Calculated properties

Compound & Space group & System & Method & Remark & Result \\
\hline
alpha-Al2O3 & R-3c & N on O's site next to Zn on Al's site, charge +1, spin 1/2, about C1 symmetry, nucleus: Al with 6 O at 1.83 to 1.99 Å, 2.87 Å from the atom with the most spin & DD-PBE0 on HSE06 geometries & this charge is never the stable one; the isotropic part lacks core polarization & a$_{iso}$(²⁷Al) 14.0 MHz; b(²⁷Al) = (A$_{∥}$ − A$_{iso}$)/2 2.08 MHz \\
diffusion of the pair of substitutional In and a vacancy on Al sites in bulk L12 Al3Sc & - & - & r²SCAN & not checked against measurements & barrier to migration 1.14 eV \\
zinc-blende GaAs & F-43m & W on Ga's site, charge -1, atom: Ga with 4 As at 2.45 to 2.46 Å, 4.0 Å from the defect & r²SCAN & - & Ga Bader charge q (ground state) 0.64 e; Δq$_{Bader}$(Ga) relative to the pristine bulk -0.03 e \\
wurtzite GaN & - & Be$_{Ga}$ defect, charge 0, spin 1/2, about C3v symmetry, nucleus: Ga with 4 N at 1.94 to 1.95 Å, 4.37 Å from the atom with the most spin, mean of 6 alike & DD-PBE0 on HSE06 geometries & the isotropic part lacks core polarization & isotropic hyperfine parameter a(⁶⁹Ga) -6.44 MHz; ⁶⁹Ga anisotropic hyperfine parameter b (A∥ = a + 2b) 0.85 MHz \\
Se-substituted AlSb (F-43m, Sb-site dopant fraction 6.25%, dopant concentration 1.1×10²¹ cm⁻³) & - & neutral dopants in a periodic supercell, lattice constants fixed at the undoped r2SCAN+rVV10 values, without SOC & TASK on r2SCAN geometries & not checked against measurements & band-unfolding weight on the Fermi surface 64 %; Se character of the band at the Fermi surface 8.0 %; projected weight of the undoped band on the atom to be replaced, at the Fermi surface 3.5 % \\
self-supporting (101)-cut sheet of tetragonal anatase (I41/amd) TiO$_{2}$ made up of 6 layers of cations & - & 2 × 1 lateral cell, no adsorbates, 2 N-for-O substitutions and 1 O vacancy per 39 Å² of cell area, dopants in the outermost cation plane & one-shot HSE06 on r2SCAN+rVV10 orbitals and geometries & not checked against measurements; the k-mesh can miss a band edge & depth of the valence band maximum below the vacuum level of the face near the dopants 6.83 eV; energy from the valence band maximum to the vacuum level at the far face 7.67 eV \\
α-cristobalite SiO$_{2}$(101) surface with 4.9 single silanol groups per nm² & - & band of the O-H stretch of OH bonded to Hf and Si (one mode per cell) at the reacting site after the step O-HfCl3* + MeNH2 → O-HfCl2(NHMe)* + HCl (earlier: HfCl4 binds at O-H and loses Cl as HCl), 1.6 nm² per periodic cell & PBEsol & such values missed their lab check in r2SCAN+rVV10; another conformer than in r2SCAN+rVV10; the product may have lower forms & harmonic vibrational wavenumber ν̃ 3513 cm⁻¹ \\
the reaction CH3CH* → CH3C* + H* on Al/Cu-terminated θ-CuAl2(101) & - & - & optB88-vdW//rev-vdW-DF2 & the same calculation in rev-vdW-DF2 missed its lab check & transition-state energy relative to the adsorbed reactant 1.19 eV \\
bare Ni(111) & - & ordered monolayer of the alkyne C20H38 (R-C≡CH → RCC* + ½ H2, R = octadecyl), 3.85 molecules per nm², 1 per cell & r2SCAN+rVV10 on rev-vdW-DF2 geometries & this kind of calculation missed its lab check; such changes were mostly too negative & work function change upon coating -1.25 eV \\
Cu adatom on Re(0001) & - & - & PBEsol & the same calculation in r2SCAN+rVV10 missed its lab check on metal adatoms & adsorption energy referenced to the isolated gas-phase atom (negative if bound) -3.707 eV \\
ZrSiO4 & I41/amd & N on O's site next to a vacancy of O, charge +2, spin 1/2, about Cs symmetry, nucleus: O with 1 Si at 1.63 Å and 2 Zr at 2.15 to 2.29 Å, 2.89 Å from the atom with the most spin, mean of 2 alike & HSE06 & - & ¹⁷O HFC principal value A$_{ii}$ (lowest in magnitude) 0.34 MHz; intermediate-magnitude principal value of the ¹⁷O hyperfine tensor 0.45 MHz; principal component of A(¹⁷O) with the largest absolute value -5.93 MHz; core-polarization contribution to the ¹⁷O isotropic hyperfine coupling constant 1.48 MHz \\
BeTe & F-43m & in shear on (111) along [-1-12], other stresses relaxed & PBEsol & - & Cauchy shear stress τ under 1.4% shear deformation 0.49 GPa; Cauchy shear stress τ under 3.5% shear deformation 1.26 GPa; Cauchy shear stress τ under 7% shear deformation 2.63 GPa; Cauchy shear stress τ under 10.5% shear deformation 4.07 GPa; Cauchy shear stress τ under 14% shear deformation 5.54 GPa; Cauchy shear stress τ under 17.5% shear deformation 6.99 GPa \\
gaseous SeH(hmds) & - & name: (bis(trimethylsilyl)amido)hydridoselenium & ωB97M-V//ωB97X-D3(BJ) & - & N 2p character of the excess-electron orbital in the relaxed anion 52 %; Se 4p character of the excess-electron orbital in the relaxed anion 32 %; C 2p character of the excess-electron orbital in the relaxed anion 6 %; r$_{rms}$ (added-electron orbital, anion at its optimized geometry) 2.1 Å \\
otherwise clean Ge(001)-2×1 at ε∥ = +1.5% & - & reaction PH2* → PH* + H* (decomposition of an adsorbed fragment; the group's H moves to a surface Ge atom that is two bonds from its site, and its P atom bonds to a surface Ge atom that is two bonds from its site) at the two atoms of one dimer (Ge-PH2 and Ge-H), in-plane supercell area 2.64 nm² & r2SCAN+rVV10 & not checked against measurements & reaction energy to the product, at the best site found -0.02 eV \\
4H-SiC & P63mc & vanadium (V, which isn't a vacancy) on Si's site next to interstitial H, 4H polytype, charge +1, spin 1/2, on the quasi-cubic site of Si, about C1 symmetry, nucleus: C with 3 Si at 1.86 Å and 1 V at 1.98 Å, 1.98 Å from the atom with the most spin & HSE06 & - & principal ¹³C hyperfine coupling constant of smallest magnitude -4.63 MHz; principal ¹³C hyperfine coupling constant of intermediate magnitude -15.5 MHz; ¹³C hyperfine tensor eigenvalue with the largest absolute value -17.4 MHz; core-polarization contribution to the ¹³C isotropic hyperfine coupling constant -1.28 MHz \\
reaction TaH(NH2)Cp2* → Ta(NH2)Cp2* + H* on N-terminated ε-TaN(10-11) & - & - & rev-vdW-DF2 & this method puts whole depositions too far uphill; an adsorbate's ring lies on the surface, and has nearly left its metal & reaction energy with each species adsorbed separately -0.54 eV \\
aqueous reaction of H$_{3}$PO$_{4}$ with Si(NHSiH$_{3}$)(NH$_{2}$)$_{2}$–NH$_{2}$ (a molecular model of silicon nitride) to cleave the Si–N linkage & - & 3 extra explicit H2O, [etchant] = 1 M, associative pathway & ωB97M-V/SMD//B3LYP-D4 & this method missed its lab check; ωB97M-V's Si-N barriers are far below those from measured etch rates & largest free energy barrier at 25 °C measured from the reactants or any preceding on- or off-pathway minimum 37.9 kJ mol⁻¹ \\
SiO$_{2}$-covered 4H-SiC(1$\bar{1}$00) & - & Si atom (bonded to 3 C at 1.88 to 1.89 Å; 0.0 Å from the defect's centre; 0.3 Å into the 4H-SiC from the interface) at a Si dangling bond (backed by three C) (charge 0; spin moment 1 μB; 0.3 Å into the 4H-SiC from the interface) in a stack & HSE06 & one small model of the interface & ground-state Si partial charge from intrinsic atomic orbitals 0.78 e \\
wurtzite AlN & P63mc & B on Al's site next to Li on Al's site, charge 0, spin 1, about C1 symmetry, nucleus: B with 4 N at 1.61 to 1.66 Å, part of the defect, 1.61 Å from the atom with the most spin & HSE06 & in a test radical the isotropic part was over 25% off the all-electron value & smallest-magnitude ¹¹B A-tensor principal component -9.06 MHz; boron-11 HFC principal value (second largest in magnitude) -12.1 MHz; ¹¹B principal hyperfine component A$_{zz}$ (largest in magnitude) -13.2 MHz; core spin-polarisation contribution to the ¹¹B Fermi contact term 0.95 MHz \\
monoclinic HfO$_{2}$, space group P21/c, with Y on 6.25% and V on 6.25% of cation sites & - & fully relaxed, single Hf$_{28}$Y$_{2}$V$_{2}$O$_{64}$ SQS & HSE06 & not checked against measurements & mean optical dielectric constant 4.37 \\
free-standing Hf$_{0.5}$Zr$_{0.5}$O$_{2}$ slab (parent phase: monoclinic P21/c, orientation: ($\bar{1}$11), cation layers: 6) & - & Hf and Zr in alternate planes, with 2 H2O taken up on each face, doped with 2 La for Hf and 1 O vacancy per 44 Å² cell, dopants in the second cation layer at the face with the higher vacuum level before doping & LDA on r2SCAN+rVV10 geometries & not checked against measurements & E$_{sol}$ (from h-La$_{2}$O$_{3}$, releasing m-HfO$_{2}$) 0.564 eV per La \\
reaction ZrCp2Cl* → ZrCp2* + Cl* on Si-terminated ZrSi2(021) (axes c < a < b) & - & - & rev-vdW-DF2 & this method puts whole depositions too far uphill & reaction energy with each species adsorbed separately -0.44 eV \\
prereactive complex in the gas-phase abstraction reaction of Al(C$_{2}$H$_{5}$)$_{3}$ with NH$_{2}$ forming Al(C$_{2}$H$_{4}$)(C$_{2}$H$_{5}$)$_{2}$ and NH$_{3}$ & - & S = 1/2 & PBE0-D3(BJ)//ωB97X-D3(BJ) & not checked against measurements & enthalpy minus the summed enthalpies of the isolated reactants, all at 298 K -167.1 kJ mol⁻¹ \\
free-standing HfO$_{2}$ slab (parent phase: monoclinic P21/c, orientation: (001), cation layers: 6) & - & 2 Nd_Hf and 1 V_O in a bare 2×1 cell of 53 Å², dopants in the first subsurface cation layer & PBEsol on r2SCAN+rVV10 geometries & the same calculation in r2SCAN+rVV10 missed its lab check; the doped film is only metastable with the dopants in the middle & segregation energy relative to the film centre, negative if favourable -0.297 eV per Nd \\